Computed values

1. hexagonal wurtzite GaN containing scandium on 25% of cation sites, arranged as whole columns along [0001], fully relaxed Ga36Sc12N48 supercell, single-domain: PBEsol (remark: not checked against measurements) piezoelectric tensor component e33 1.36 C m⁻², piezoelectric tensor component e31 -0.48 C m⁻², piezoelectric tensor component e15 -0.28 C m⁻², clamped-film piezoelectric coefficient e31,f -1.05 C m⁻²
2. gas-phase dissociative ionization e⁻ + InH2(iPr) → InH(iPr) + H⁺ + 2 e⁻: r2SCAN-D4//ωB97X-D3(BJ) (remark: not checked against measurements) thermochemical onset at 0 K 16.43 eV
3. an isolated pair of neutral B and Pd atoms, lowest electronic state found, spin-unrestricted: scalar-relativistic r2SCAN expectation value of S² at a separation of 0.125 Å 3.75, expectation value of S² at a separation of 0.15 Å 3.75, expectation value of S² at a separation of 0.2 Å 0.76, expectation value of S² at a separation of 0.25 Å 0.76, expectation value of S² at a separation of 0.3 Å 0.76, expectation value of S² at a separation of 0.35 Å 0.77
4. gaseous CH4: PBE0-D3(BJ) d_C-H 1.09 Å
5. hafnium zirconate (Cmmm), Cr_Hf center: r2SCAN with HSE06 band edges (remark: this method missed its lab check) most positive stable charge state 2 e
6. the reaction CHOH* → HCO* + H* on Mo/N-terminated β-Mo2N(001): RPBE//rev-vdW-DF2 (remark: the program warned about an electronic state) activation energy (Ea) relative to the adsorbed reactant state 0.73 eV
7. elementary step CHC(CH)O* + * → CHCO* + CH* on Ru(10-15): rev-vdW-DF2 (remark: not checked against measurements) reaction energy for separately adsorbed reactants and products -0.55 eV
8. wurtzite zinc(II) oxide, Ni_Zn center, charge +1, spin 3/2, about C3v symmetry, nucleus: Zn with 4 O at 1.95 to 2.03 Å, 3.25 Å from the atom with the most spin, mean of 6 alike: PBEsol on HSE06 geometries (remark: the isotropic part lacks core polarization) a_iso(⁶⁷Zn) -0.78 MHz, ⁶⁷Zn dipolar hyperfine coupling T (A∥ = a_iso + 2T) 0.39 MHz
9. gas-phase dissociative ionization e⁻ + PH2(OSiMe3) → PH2⁺ + OSiMe3 + 2 e⁻: PBE0-D3(BJ)//ωB97X-D3(BJ) (remark: not checked against measurements) thermochemical onset at 0 K 13.79 eV
10. hydroxylated anatase TiO2(001) [4.7 terminal OH nm⁻², 4.7 OH nm⁻² → Br], reaction OH(surface) + HBr(g) → Br(surface) + H2O(g), 1.28 nm² supercell: RPBE//r2SCAN+rVV10 (remark: not checked against measurements) integral reaction energy at this coverage, averaged from zero coverage 0.06 eV, mean reaction energy between 3.1 nm⁻² and this coverage 0.11 eV
11. zinc-blende GeSi (F-43m), Ni on Si's site, with the pure elements as reservoirs: rev-vdW-DF2 with HSE06 band edges (remark: not checked against measurements) defect formation energy E^f for a mid-gap Fermi level 1.23 eV, thermodynamically stable charge state at EF = E_VBM + Eg/2 0.00 e
12. amorphous SiO2 with 4.1 OH per nm², reaction [C2F3O2]* + Mo(CO)6 → [C2F3O2]Mo(CO)5* + CO at a full inhibitor layer of CF3COOH (bound by CF3COOH + OH* → C2O2F3* + H2O; 3.4 per nm²), 1.45 nm² cell, gas at 10 Pa: transition-state theory on optB88-vdW//r2SCAN+rVV10 (remark: not checked against measurements; an unconfirmed saddle; one patch of a glass that a learned potential made; the slab has a lower form; with estimated vibrations) log10 of the net turnover frequency in s⁻¹ at 150 °C, neglecting competing reactions -8.1, log10 of the net turnover frequency in s⁻¹ at 250 °C, neglecting competing reactions -6.5, log10 of the net turnover frequency in s⁻¹ at 350 °C, neglecting competing reactions -5.4
13. bare W(110), tetrakis(dimethylamido)hafnium adsorbed on a full inhibitor layer of 3-hexyne (bound by hexyne → C6H9* + ½ H2; 3.4 per nm²), less one molecule per cell,, 1.48 nm² cell: transition-state theory on r2SCAN+rVV10 (remark: not checked against measurements; with estimated vibrations) Arrhenius activation energy Ea,des for desorption of the intact molecule, T = 250 °C 0.77 eV, log10 of the frequency factor for molecular desorption in s⁻¹ at 250 °C 19.1, log10 of the molecular desorption rate constant in s⁻¹ at 150 °C 9.9, log10 of the molecular desorption rate constant in s⁻¹ at 250 °C 11.6, log10 of the molecular desorption rate constant in s⁻¹ at 350 °C 12.8
14. interstitial H near Si3N4 on polar Al0.25Ga0.75N faces, 5.8 Å into the Al0.25Ga0.75N from interface 2, the N face, (000-1), of Al0.25Ga0.75N against Si3N4, bonded to 1 N at charge +1, bonded to 3 Al at charge -1, Fermi level at the VBM of Al0.25Ga0.75N, against H2 molecules: HSE06 (remark: one site in one model; not checked against measurements) formation energy (q = +1) -1.76 eV
15. non-crystalline Al2O3 with 7.2 surface OH groups per square nanometer, reaction MoOF4 → MoOF3* + F* (with one of the surface's OH pulled off it and onto the Mo), surface cell area 1.11 nm²: r2SCAN+rVV10 (remark: one patch of a glass that a learned potential made; the slab has a lower form) q_Bader of the reacting Al atom at the transition state 2.60 e, q_Bader of the reacting O atom at the transition state -1.28 e, q_Bader of the reacting Mo atom at the transition state 2.97 e, q_Bader of the reacting F atom at the transition state -0.80 e
16. the gas-phase dissociative electron attachment e⁻ + OsO2Cl → OsOCl⁻ + O: r2SCAN-D4//ωB97X-D3(BJ) (remark: not checked against measurements) thermochemical onset at 0 K 4.13 eV
17. a-In–Ga–Zn–O with cation ratio In:Ga:Zn = 2:2:1, O atom (bonded to 2 In and 1 Ga; 2.74 Å from the defect) at interstitial H (charge -1; as a hydroxyl; nearest metals Zn at 2.5 Å, In at 2.6 Å, In at 2.6 Å, Zn at 2.9 Å and Ga at 3.0 Å): r²SCAN (remark: such values missed their lab check; a learned potential made the glass; metals trap two of the electrons, and in HSE06 such forms are almost never as stable as charge +1; includes a lasting rearrangement of the glass) ¹⁷O C_Q 5.04 MHz, electric field gradient asymmetry parameter 0.65
18. gaseous PO2Cl⁻, doublet, anion of: chlorodioxophosphorus: ωB97X-D3(BJ) harmonic normal-mode frequency no. 1 of 6 counted from the lowest 244 cm^-1, harmonic normal-mode frequency no. 2 of 6 counted from the lowest 264 cm^-1, harmonic normal-mode frequency no. 3 of 6 counted from the lowest 435 cm^-1, harmonic normal-mode frequency no. 4 of 6 counted from the lowest 460 cm^-1, harmonic normal-mode frequency no. 5 of 6 counted from the lowest 1081 cm^-1, harmonic normal-mode frequency no. 6 of 6 counted from the lowest 1287 cm^-1
19. Rh grown pseudomorphically on Os(0001), 3 ML: r2SCAN+rVV10 workfunction 5.15 eV, d_min(first layer–Os_sub) 2.67 Å, net Bader charge per atom of the first layer -0.04 e, abs(μ_spin) per atom (Hirshfeld, top layer) 0.59 μB, surface d-band center vs. EF, top layer -1.84 eV
20. Cd + Hg system (two neutral atoms in free space), lowest state found, head-on (180° c.m. scattering), c.m. energies: scalar-relativistic ωB97M-V (remark: not checked against measurements) minimum interatomic separation R_min in a collision at 1 eV 2.423 Å, minimum interatomic separation R_min in a collision at 3 eV 2.150 Å, minimum interatomic separation R_min in a collision at 10 eV 1.850 Å, minimum interatomic separation R_min in a collision at 30 eV 1.580 Å, minimum interatomic separation R_min in a collision at 100 eV 1.284 Å, minimum interatomic separation R_min in a collision at 300 eV 1.018 Å
21. 2H-aluminium nitride, V_N–H_i pair, in the q = +2 charge state: r²SCAN (remark: such values missed their lab check; the H fills the vacancy) mean initial-state N 1s binding energy shift of 3 atoms at 3.0 Å from the defect centre, relative to the pristine crystal 1.12 eV, mean initial-state N 1s binding energy shift of 6 atoms at 3.1 Å from the defect centre, relative to the pristine crystal 1.12 eV, N 1s EB(defective) − EB(pristine) in the initial-state picture for an atom 3.2 Å from the defect centre 1.11 eV, N 1s EB(defective) − EB(pristine) in the initial-state picture for an atom 4.9 Å from the defect centre 1.45 eV
22. zinc(II) sulfide (F-43m), CTB on (111), rotation twin, stretched equally by 2% along both in-plane directions: HSE06 on r2SCAN geometries potential energy offset for electrons across the fault, cation-face side minus anion-face side 0.028 eV
23. [Fe(NCS)(H2O)5]²⁺(aq), octahedral, sextet, ligand bound by 1 N; ligand, in any protonation state: thiocyanate: ωB97M-V/SMD//B3LYP-D4 with no outer waters highest occupied molecular orbital (HOMO) energy -9.493 eV, energy of the lowest unoccupied molecular orbital (which may be diffuse) -2.522 eV, ΔG_solv (implicit solvent) -946.6 kJ/mol, μ (center-of-mass origin) 22.84 D
24. aqueous GeH(GeH3)2-SiH3 + F⁻ reaction (Ge–Si cleavage, SiGe cluster model), direct reaction in 1 M etchant without forming an adduct, 3 extra explicit solvent waters: ωB97M-V/SMD//B3LYP-D4 (remark: this method missed its lab check; no saddle was found, so a constrained structure stands in for it) electronic energy of the first transition state relative to the separated reactants (Ge-F forms and Ge-Si breaks) 115.7 kJ/mol, electronic energy of TS2 (Ge–O bond formation) relative to separated reactants 113.7 kJ/mol
25. anatase cell of 8 TiO2 units with 1 of its titanium atoms replaced by silicon, (101) film at -2% biaxial strain, space group Cm, the ideal anatase cell's axes: PBEsol (remark: not checked against measurements) length of lattice vector a 3.766 Å, unit-cell edge length b 3.654 Å, length of lattice vector c 9.417 Å, volume per f.u. 32.37 Å^3, maximum deviation of the cell angles from 90° 2.5 deg
26. gas-phase dissociative ionization e⁻ + AlH(iPr) → AlH + iPr⁺ + 2 e⁻: PBE0-D3(BJ)//ωB97X-D3(BJ) (remark: not checked against measurements) thermochemical onset at 0 K 8.95 eV
27. rutile stannic oxide (P42/mnm), N_O–V_O pair, charge-state-specific ground-state geometry: HSE06 (remark: the supercell may bias an open shell's anisotropy; not checked against measurements) formation energy shift per percent of tensile biaxial (001) strain, q = +2, at EF = EV -8 meV/%, formation energy change per unit tensile strain under [100] uniaxial stress, q = +2, EF at the valence band maximum -2 meV/%
28. nickel monoaluminide (Pm-3m), vacancy-mediated Rh diffusion, replacing nickel, paired with a vacancy on the Ni sublattice, rich limits from elemental solids or vacancy formation energy falling to zero, secondary compounds ignored: PBEsol on r2SCAN geometries (remark: the same calculation in r2SCAN missed its lab check; diffusion in real samples may be far faster) diffusion activation energy at the equilibrium vacancy concentration under Ni-rich conditions 4.17 eV, diffusion activation energy at the equilibrium vacancy concentration under Al-rich conditions 3.05 eV
29. Si3Ge (P-4m2) with As on 3.12% of the Ge sites (3.8×10²⁰ cm⁻³), ordered alloy, periodic array of neutral dopants, at the undoped r2SCAN lattice, no spin-orbit coupling: HSE06 on r2SCAN geometries (remark: not checked against measurements) free-electron-to-donor ratio n/ND 1, theoretical bandgap of the undoped material 0.905 eV
30. Co + Pd system (two neutral atoms in free space), in the lowest electronic state located: scalar-relativistic r2SCAN energy of the next electron configuration found above the lowest at 1.6 Å separation 0.26 eV, energy of the next electron configuration found above the lowest at 1.8 Å separation 0.03 eV, energy of the next electron configuration found above the lowest at 2 Å separation 0.06 eV
31. elemental silicon-I, Pd_Si–H_i pair, total magnetization (μB): 1 for q = 0, 0 for q = -1: r²SCAN (remark: the spin is unsure; other motions may carry the capture; one vibration describes it poorly; such barriers missed their lab check, and real ones can be far lower) Marcus hole-capture barrier, q = -1 0.40 eV
32. elementary step CHCCHC* + * → CCHC* + CH* on Ir(111): harmonic transition-state theory on RPBE//rev-vdW-DF2 (remark: a much lower path may exist) log10(kf/s⁻¹) at 200 °C -0.2, log10(kf/s⁻¹) at 300 °C 2.1, log10(kf/s⁻¹) at 400 °C 3.7, 300 °C reverse rate constant per site at unit coverages, log10(k/s⁻¹) 1.3